Computed values

When tetragonal I4InLiNa2 (I4/mmm) is calculated with MN15-L, the electron band mass is 0.28 mₑ.
We ran LDA (VWN) on cubic CdO6Pb2Te (Fm-3m) and found that its electron band mass is 0.34 mₑ.
We ran mTASK on monoclinic ScPO4 (scandium orthophosphate) (P21/c) and found that its electron band mass is 1.57 mₑ.
When trigonal Cd2PbS2Te (P3m1) is calculated with PBEsol+D3, the electron band mass is 0.27 mₑ.
We ran r2SCAN on rhombohedral CsF6Fe (R-3m) (remark: doubtful) and found that its electron band mass is 6.67 mₑ.
We ran SCAN on tetragonal BeS2Zn (P-4m2) and found that its electron band mass is 0.41 mₑ.
When monoclinic Ba3Ca3SSe5 (Cm) is calculated with HSE06 (remark: doubtful), the electron band mass is 0.40 mₑ.
We ran PBEsol on tetragonal K3LiS2 (P-4m2) and found that its electron band mass is 0.36 mₑ.
We ran HSE06 on trigonal Ca2PbSe3 (P-3m1) and found that its electron band mass is 0.25 mₑ.
We ran BEEF-vdW on monoclinic K2Lu4NbO12Ta (Cm) (remark: doubtful) and found that its electron band mass is 3.32 mₑ.
When Ca3NF3 (Pm-3m) is calculated with r2SCAN, the electron band mass is 0.49 mₑ.
We ran HISS+SOC on monoclinic Al3As4Ga3Sb2 (Cm) and found that its electron band mass is 0.11 mₑ.
When Sr3Se2Te (P-3m1) is calculated with GLLB-SC, the electron band mass is 0.40 mₑ.
When tetragonal Cd2Cl7K3 (I4/mmm) is calculated with PBEsol, the electron band mass is 0.43 mₑ.
When LiAlI4 (I-4) is calculated with r2SCAN, the electron band mass is 0.91 mₑ.
When Ca2OTe (I-42d) is calculated with TM, the electron band mass is 0.27 mₑ.